DFT results

| formula | system | method | remark | result |
|---|---|---|---|---|
| F-43m GaAs host with boron incorporated at 3.12% of the gallium lattice positions (6.9×10²⁰ cm⁻³) | periodically repeated neutral dopants, lattice constants fixed at the undoped r2SCAN values, no SOC | HSE06 on r²SCAN geometries | not checked against measurements | conduction valley offset ΔEL from the band edge (undoped host) 0.411 eV; doping shift ΔEL − ΔEc of the CB valley at L relative to the band edge 0.052 eV |
| SiGe:Cd (F-43m, [Cd] = 1.5×10²¹ cm⁻³, 6.25% of the Si sublattice) | atomically ordered alloy, neutral dopants on a regular lattice, r2SCAN cell of the dopant-free crystal, SOC off | r2SCAN | not checked against measurements | conduction valley offset ΔEL from the band edge (undoped host) 0.421 eV |